Calculated properties

model W native-oxide surface (amorphous WO3, 4.1 OH sites/nm²) with respect to amorphous SiO2 (4.1 OH sites/nm²), initial uptake of Mo(C6H6)2 with no inhibitor, at 10 Pa precursor
functional: transition-state theory on HSE06-D3(BJ)//r²SCAN+rVV10 (no better than guessing on published processes)
remark: r2SCAN+rVV10 missed its lab check on sticking probabilities; first steps on ideal surfaces, not a film's selectivity; one patch of a glass that a learned potential made; the limits are for a further step that takes 1 s or no time; the slab has a lower form; this approach missed its lab check on selectivity; uptake on SiO2 may be too low; uptake on oxidised W is rough
lower limit of log10 of the uptake rate on oxidised W over that on SiO2 at 150 °C: 0.0
lower limit of log10 of the uptake rate on oxidised W over that on SiO2 at 250 °C: 0.0
lower limit of log10 of the uptake rate on oxidised W over that on SiO2 at 350 °C: 0.1
upper limit of log10 of the uptake rate on oxidized W over that on SiO2 at 150 °C: 8.5
upper limit of log10 of the uptake rate on oxidized W over that on SiO2 at 250 °C: 7.9
upper limit of log10 of the uptake rate on oxidized W over that on SiO2 at 350 °C: 8.9